First-principles data

We ran transition-state theory on r2SCAN+rVV10 on the reaction [C6H6N]* + InMe3 → Me* + [C6H6N]InMe2 (InMe3 = trimethylindium) at a full inhibitor layer of aniline (bound by aniline → C6H6N* + ½ H2; 4.5 per nm²) on pristine (100) surface of TiN (surface cell area 1.78 nm², p = 10 Pa) (remark: not checked against measurements; no saddle was found; the products lie above the transition state; with estimated vibrations) and found that its log10 of the reaction probability per collision (250 °C) is -16.8.

When the reaction Hf(MeCp)2Me2 → Hf(MeCp)2Me* + Me* (Hf(MeCp)2Me2 = dimethylbis(methylcyclopentadienyl)hafnium) on bare Cu(111) (1.48 nm² cell) is calculated with rev-vdW-DF2//r2SCAN+rVV10 (remark: r2SCAN+rVV10 missed its lab check on barriers), the activation barrier (from the adsorbed state) is 0.82 eV and the transition-state energy (relative to the separated reactants) is -0.02 eV.

We ran transition-state theory on r2SCAN+rVV10 on the reaction AlEt3 → AlEt2* + Et* (AlEt3 = triethylaluminium) at a full inhibitor layer of butanethiol (bound by BuSH → C4H9S* + ½ H2; 5.7 per nm²), less one molecule per cell, on clean Ru(0001) (surface cell area 1.57 nm², p = 10 Pa) (remark: not checked against measurements; from a constrained structure, not a true saddle; the product can fall back, so it assumes a further step that takes 1 s; the top may be a constrained point on the way into the layer; with estimated vibrations) and found that its log10 of the net rate per site in s⁻¹, ignoring competing reactions (150 °C) is -7.2, its log10 of the net rate per site in s⁻¹, ignoring competing reactions (250 °C) is -8.9 and its log10 of the net rate per site in s⁻¹, ignoring competing reactions (350 °C) is -10.0.

We ran transition-state theory on r2SCAN+rVV10 on ZrCl4 adsorbed on a full inhibitor layer of (dimethylamino)trimethylsilane (bound by SiMe3(NMe2) + H* → SiC3H9* + C2H7N; 2.5 per nm²) on amorphous HfO2 with 6.7 OH per nm² (1.19 nm² cell, gas at 10 Pa) (remark: not checked against measurements; one patch of a glass that a learned potential made; with estimated vibrations) and found that its log10 of the equilibrium fractional coverage by the intact molecule, ignoring reactions (250 °C) is -3.2.

We ran transition-state theory on HSE06-D3(BJ)//r2SCAN+rVV10 on the reaction O-H* + RuO4 → O-RuO3(OH)* at a full inhibitor layer of (dimethylamino)dimethyl(octyl)silane (bound by SiMe2(nOct)(NMe2) + H* → SiC10H23* + C2H7N; 2.8 per nm²), less one molecule per cell, on amorphous SiO2 with 4.1 OH per nm² (1.45 nm² cell, gas at 10 Pa) (remark: not checked against measurements; an unconfirmed saddle; one patch of a glass that a learned potential made; the reference layer relaxed to a lower form; the slab has a lower form; with estimated vibrations) and found that its log10 of the rate constant of the reaction from the adsorbed state in s⁻¹ (250 °C) is -1.5.

When the reaction AlCl3 → AlCl* + Cl* + Cl* at a full inhibitor layer of butanethiol (bound by BuSH → C4H9S* + ½ H2; 5.9 per nm²) on clean Mo(110) (1.54 nm² supercell) is calculated with optB88-vdW//r2SCAN+rVV10 (remark: not checked against measurements; the inhibitors move aside, over an unknown barrier), the reaction energy (from the separated reactants to the adsorbed products) is 0.51 eV.

We ran transition-state theory on r2SCAN+rVV10 on the reaction HfCl4 → HfCl3* + Cl* at a full inhibitor layer of (dimethylamino)dimethyl(3,3,3-trifluoropropyl)silane (bound by SiMe2(C2H4CF3)(NMe2) → SiC6H13NF3* + CH3*; 1.3 per nm²) on clean W(110) (surface cell area 1.48 nm², p = 10 Pa) (remark: not checked against measurements; the inhibitors move aside, over an unknown barrier; with estimated vibrations) and found that its Arrhenius activation energy of the reaction from the adsorbed state (250 °C) is 0.12 eV, its log10 of the prefactor of the reaction from the adsorbed state in s⁻¹ (250 °C) is 13.1, its log10 of the rate constant of the reaction from the adsorbed state in s⁻¹ (250 °C) is 12.0, its log10 of the reverse rate constant in s⁻¹ (250 °C) is 11.5 and its log10 of the forward rate per site in s⁻¹, ignoring the reverse reaction (250 °C) is 4.1.

We ran transition-state theory on rev-vdW-DF2//r2SCAN+rVV10 on the reaction RuCp2 → C10H9Ru* + H* (by C-H scission; RuCp2 = bis(cyclopentadienyl)ruthenium) on clean Ir(111) (surface cell area 1.02 nm², p = 10 Pa) (remark: this method missed its lab check on sticking probabilities; a higher saddle may lie on the way; crowded by its periodic images; the adsorbed molecule has a nearly broken bond) and found that its Arrhenius activation energy of the reaction from the adsorbed state (250 °C) is 1.19 eV and its log10 of the rate constant of the reaction from the adsorbed state in s⁻¹ (250 °C) is 1.7.

We ran transition-state theory on rev-vdW-DF2//r2SCAN+rVV10 on tricarbonyl(trimethylenemethane)ruthenium adsorbed on a full inhibitor layer of bis(dimethylamino)dimethylsilane (bound by SiMe2(NMe2)2 + H* → SiC4H12N* + C2H7N; 2.0 per nm²), less one molecule per cell, on OH-terminated a-MoO3 (4.1 OH/nm²) as a model for molybdenum native oxide (surface cell area 1.46 nm², p = 10 Pa) (remark: not checked against measurements; one patch of a glass that a learned potential made; the reference layer relaxed to a lower form; with estimated vibrations) and found that its log10 of the equilibrium fractional coverage by the intact molecule, ignoring reactions (250 °C) is -7.0.

When the reaction Si2H6 → SiH2(SiH3)* + H* on bare (100)-oriented Ge surface reconstructed into a p(2×2) pattern of tilted dimers (1.28 nm² supercell) is calculated with HSE06-D3(BJ)//r2SCAN+rVV10 (remark: not checked against measurements), the reaction energy (from the separated reactants to the adsorbed products) is -1.63 eV.

When the reaction Hf(NMe2)4 → Hf(NMe2)3* + NMe2* (Hf(NMe2)4 = tetrakis(dimethylamido)hafnium) at a full inhibitor layer of aniline (bound by aniline → aniline*; 0.9 per nm²) on amorphous Al2O3 with 7.2 F per nm² (1.11 nm² cell) is calculated with HSE06-D3(BJ)//r2SCAN+rVV10 (remark: not checked against measurements; in the adsorbed product the ligand only bridges to the surface; one patch of a glass that a learned potential made; the slab has a lower form), the reaction energy (from the separated reactants to the adsorbed products) is -1.86 eV.

We ran transition-state theory on optB88-vdW//r2SCAN+rVV10 on MoF6 adsorbed on β-phase Si3N4 (0001) facet with areal densities [Cl] = 6.0 nm⁻² and [NH] = 6.0 nm⁻² (1.50 nm² supercell) (remark: not checked against measurements) and found that its log10 of the rate constant of molecular desorption in s⁻¹ (150 °C) is 12.9.

When the reaction Ru(tmm)(CO)3 → RuC7H6O3* (in which the surface's O-H bond parts; Ru(tmm)(CO)3 = tricarbonyl(trimethylenemethane)ruthenium) on OH-terminated hexagonal La2O3(0001) at a coverage of 10.0 OH nm⁻² (1.20 nm² supercell) is calculated with optB88-vdW//r2SCAN+rVV10 (remark: r2SCAN+rVV10 missed its lab check on barriers; includes a rearrangement of the surface; the slab has a lower form; the surface has many forms, and lower ones may exist), the activation barrier (from the adsorbed state) is 0.58 eV.

When 3-hexyne adsorbed on OH-terminated disordered RuO2 layer on Ru(0001) at 3.8 OH/nm², modelling native ruthenium oxide (1.57 nm² supercell) is calculated with r2SCAN+rVV10 (remark: not checked against measurements; one patch of a glass that a learned potential made), the molecular adsorption energy (negative if bound) is -1.39 eV.